Simulation summary

lanthanum zinc arsenide LaZnAs (P3m1, No. 156) | DFT-PBEsol | softest optical mode frequency at q = 0 (negative if unstable) 67.08 cm-1
cesium potassium bismuth fluoride CsK₂BiF₆ (R3, No. 146) | HISS+SOC | effective mass of electrons 1.88 m_e
zirconium silicide Zr₅Si (R32, No. 155) | r2SCAN+D3(BJ)-ATM | mean atomic volume 21.1 Å³/atom
cesium lithium telluride CsLiTe (P6̄m2, No. 187) | PET-OMAD-S (machine-learned potential) (remark: without LO-TO splitting) | highest-frequency Γ mode without LO–TO splitting 316 cm-1
Rb₂SbF₅ (Cmcm, No. 63) | G0W0+BSE | lowest direct exciton binding energy 1.731 eV | lowest bright exciton energy 6.255 eV | refractive index at λ = 589 nm from the Bethe–Salpeter equation 1.573
magnesium gallium aluminum oxide MgGaAlO₄ (Imma, No. 74) | DFT-PBEsol | heat of formation -2.62 eV/atom
NbO (Pm-3m), at 5 GPa | WC | density of states N(E) averaged over approximately EF ± 0.2 eV 0.381 states/eV per atom
2H-NbSe₂, +3% shear strain between [1-100] and [0001] | r2SCAN+D3(BJ) | mean NN distance 2.595 Å | d_min(Se–first shell) 2.594 Å | longest Se–X distance (X = first-shell neighbor) 2.602 Å
Cu-Rh compound CuRh₃ (P4/mmm, No. 123) | DFT (r2SCAN) | resistivity–mean free path product in the basal plane 5.507 10⁻¹⁶ Ω m² | (ρλ)_c 8.209 10⁻¹⁶ Ω m²
Sr-Ru-Ga compound Sr₂RuGa (R3m, No. 160), +0.75% biaxial strain in the (0001) plane | PET-MAD-S 1.6 (machine-learned potential) | mean atomic volume 32.9 Å³/atom
Zr2PtAl3 (P3m1) | r2SCAN-L | heat of formation -0.27 eV/atom
lanthanum aluminum germanide LaAlGe (P6̄m2, No. 187) | hybrid DFT (HSE06) | softest optical mode frequency at q = 0 (negative if unstable) -37.92 cm-1
ordered Cd₀.₄Hg₀.₆Se (R3m, No. 160) | DFT-PBEsol (remark: doubtful: two programs disagree under PBEsol) | κph ∥ c at room temperature 1.024 W m-1 K-1
hafnium zirconium platinum selenide HfZrPtSe₆ (P3m1, No. 156) | sX-LDA | mean atomic volume 22.8 Å³/atom
PoGa2S4 (I4/m) | DFT-PBEsol | elastic stiffness coefficient c13 8.90 GPa | elastic stiffness coefficient c33 93.85 GPa | elastic stiffness coefficient c44 15.71 GPa | ν_VRH 0.132 | longitudinal sound velocity vl (polycrystalline) 3.152 km s⁻¹ | isotropic aggregate VS 2.052 km s⁻¹
Sc2AlN3 (Immm), +2.4% uniaxial strain along [010] | hybrid DFT (HSE06) | longest Al–X distance (X = first-shell neighbor) 2.270 Å | mean transverse strain ε_trans -0.545 %
LaPtAsO (P4/nmm) | mBEEF | density of states N(E) averaged over approximately EF ± 0.2 eV 0.338 states/eV per atom
indium aluminum phosphide In₆AlP₇ (R3m, No. 160) | DFT (r2SCAN) | mean atomic volume 25.0 Å³/atom
ordered GeS₁.₅Te₀.₅ (P3m1, No. 156) | r2SCAN+rVV10+SOC | density of states N(E) averaged over approximately EF ± 0.2 eV 0.337 states/eV per atom
SiSn (P-6m2), at 1 GPa | DFT (r2SCAN) | softest optical mode frequency at q = 0 (negative if unstable) 49.32 cm-1 | lattice thermal conductivity (κxx + κyy + κzz)/3 at room temperature 62.37 W m-1 K-1 | κ_lat ⊥ c at room temperature 68.86 W m-1 K-1 | κph ∥ c at room temperature 49.37 W m-1 K-1 | mean phonon thermal conductivity κph at room temperature, excluding phonon-isotope scattering 73.26 W m-1 K-1
lithium calcium bismuth oxide LiCa₂BiO (P4/mmm, No. 123) | hybrid DFT (HSE06) | calculated minimum vertical band gap 0.961 eV
AgIn₂PS₂ (I4̄m2, No. 119) | DFT-PBEsol | arithmetic mean of the Voigt and Reuss shear moduli 20.12 GPa | modulus of elasticity (Hill average) 54.60 GPa | elastic stiffness coefficient c11 100.2 GPa | elastic stiffness coefficient c12 37.24 GPa | elastic stiffness coefficient c13 54.58 GPa | elastic stiffness coefficient c33 79.36 GPa
Ta-Nb-Ir compound Ta₂NbIr (Fm3̄m, No. 225) | rVV10 | softest optical mode frequency at q = 0 (negative if unstable) 141.2 cm-1
Mg-Ta-In compound Mg₂TaIn (P4/mmm, No. 123) | DFT-PBEsol | elastic stiffness coefficient c13 48.78 GPa | elastic stiffness coefficient c33 145.5 GPa | elastic stiffness coefficient c44 63.44 GPa | direction-averaged Drude plasma frequency 4.062 eV | in-plane Drude plasma frequency 4.104 eV | intraband plasma frequency ωp (E ∥ c) 3.975 eV